Simulation summary

- pair of neutral Rb and Pt atoms in vacuum, lowest electronic state found, relative to the separated-atom limit: scalar-relativistic Hartree-Fock (remark: not checked against measurements; lacks spin-orbit coupling, which matters here) interatomic potential at 1.8 Å 6.633 eV, interatomic potential at 2 Å 2.780 eV, interatomic potential at 2.2 Å 1.274 eV
- pair of neutral N and Te atoms in vacuum, lowest electronic state found, relative to the separated-atom limit: scalar-relativistic CCSD(T) (remark: not checked against measurements) interatomic potential at 1.6 Å -1.109 eV, interatomic potential at 1.8 Å -2.707 eV
- an isolated pair of neutral Mo and La atoms, lowest electronic state found, relative to the separate atoms: scalar-relativistic r2SCAN (remark: not checked against measurements) interatomic potential at 0.8 Å 639.6 eV, interatomic potential at 0.9 Å 404.1 eV, interatomic potential at 1 Å 257.6 eV
- an isolated pair of neutral Cr and Ge atoms, lowest electronic state found, relative to the separate atoms: scalar-relativistic MP2 (remark: not checked against measurements) interatomic potential at 0.6 Å 679.3 eV, interatomic potential at 0.7 Å 403.9 eV, interatomic potential at 0.8 Å 251.7 eV, interatomic potential at 0.9 Å 157.2 eV, interatomic potential at 1 Å 98.00 eV, interatomic potential at 1.1 Å 61.72 eV
- an isolated pair of neutral Tc and Pd atoms, lowest electronic state found, relative to the separate atoms: scalar-relativistic MP2 (remark: not checked against measurements) interatomic potential at 1.5 Å 15.10 eV
- pair of neutral K and Zn atoms in vacuum, lowest electronic state found, relative to the separated-atom limit: scalar-relativistic CCSD(T) (remark: not checked against measurements) interatomic potential at 1.8 Å 6.059 eV, interatomic potential at 2 Å 3.723 eV, interatomic potential at 2.2 Å 2.255 eV, interatomic potential at 2.4 Å 1.335 eV, interatomic potential at 2.6 Å 0.759 eV, interatomic potential at 2.8 Å 0.407 eV
- pair of neutral Lu and Os atoms in vacuum, lowest electronic state found, relative to the separated-atom limit: scalar-relativistic CCSD(T) (remark: not checked against measurements; lacks spin-orbit coupling, which matters here; less sure, as one determinant describes the pair poorly) interatomic potential at 1.8 Å 0.721 eV
- pair of neutral Ca and Pd atoms in vacuum, lowest electronic state found, relative to the separated-atom limit: scalar-relativistic ωB97M-V (remark: not checked against measurements) interatomic potential at 1.2 Å 45.84 eV, interatomic potential at 1.3 Å 28.59 eV, interatomic potential at 1.4 Å 17.47 eV, interatomic potential at 1.5 Å 10.36 eV, interatomic potential at 1.6 Å 5.844 eV, interatomic potential at 1.8 Å 1.179 eV
- an isolated pair of neutral Cl and Fe atoms, lowest electronic state found, relative to the separate atoms: scalar-relativistic PBE0 (remark: not checked against measurements) interatomic potential at 0.2 Å 8440.9 eV, interatomic potential at 0.25 Å 5307.5 eV, interatomic potential at 0.3 Å 3472.0 eV, interatomic potential at 0.35 Å 2348.7 eV, interatomic potential at 0.4 Å 1630.7 eV, interatomic potential at 0.45 Å 1166.5 eV
- pair of neutral Si and Te atoms in vacuum, lowest electronic state found, relative to the separated-atom limit: scalar-relativistic Hartree-Fock (remark: not checked against measurements) interatomic potential at 0.6 Å 815.2 eV, interatomic potential at 0.7 Å 500.0 eV, interatomic potential at 0.8 Å 306.3 eV, interatomic potential at 0.9 Å 193.1 eV, interatomic potential at 1 Å 126.5 eV, interatomic potential at 1.1 Å 85.39 eV
- an isolated pair of neutral Co and Hg atoms, lowest electronic state found, relative to the separate atoms: scalar-relativistic Hartree-Fock (remark: not checked against measurements) interatomic potential at 0.35 Å 7685.5 eV, interatomic potential at 0.4 Å 5225.9 eV, interatomic potential at 0.45 Å 3683.0 eV, interatomic potential at 0.5 Å 2661.3 eV, interatomic potential at 0.6 Å 1422.4 eV, interatomic potential at 0.7 Å 784.4 eV
- pair of neutral C and In atoms in vacuum, lowest electronic state found, relative to the separated-atom limit: scalar-relativistic CCSD(T) (remark: not checked against measurements) interatomic potential at 0.15 Å 9680.2 eV, interatomic potential at 0.2 Å 5681.7 eV, interatomic potential at 0.25 Å 3556.4 eV, interatomic potential at 0.3 Å 2329.6 eV, interatomic potential at 0.35 Å 1597.6 eV, interatomic potential at 0.4 Å 1143.3 eV
- an isolated pair of neutral Ti and Hg atoms, lowest electronic state found, relative to the separate atoms: scalar-relativistic CCSD(T) (remark: not checked against measurements) interatomic potential at 1.8 Å 8.193 eV, interatomic potential at 2 Å 4.007 eV, interatomic potential at 2.2 Å 2.006 eV, interatomic potential at 2.4 Å 1.110 eV, interatomic potential at 2.6 Å 0.441 eV
- pair of neutral S and Cd atoms in vacuum, lowest electronic state found, relative to the separated-atom limit: scalar-relativistic MP2 (remark: not checked against measurements) interatomic potential at 0.6 Å 819.5 eV, interatomic potential at 0.7 Å 498.5 eV, interatomic potential at 0.8 Å 296.7 eV, interatomic potential at 0.9 Å 178.7 eV, interatomic potential at 1 Å 110.6 eV, interatomic potential at 1.1 Å 70.25 eV
- pair of neutral S and Os atoms in vacuum, lowest electronic state found, relative to the separated-atom limit: scalar-relativistic Hartree-Fock (remark: not checked against measurements) interatomic potential at 0.7 Å 550.8 eV, interatomic potential at 0.8 Å 336.9 eV, interatomic potential at 0.9 Å 207.5 eV
- pair of neutral F and Tc atoms in vacuum, lowest electronic state found, relative to the separated-atom limit: scalar-relativistic ωB97M-V (remark: not checked against measurements) interatomic potential at 1.1 Å 25.67 eV, interatomic potential at 1.2 Å 14.11 eV, interatomic potential at 1.3 Å 7.035 eV, interatomic potential at 1.4 Å 2.023 eV, interatomic potential at 1.5 Å -1.155 eV, interatomic potential at 1.6 Å -2.957 eV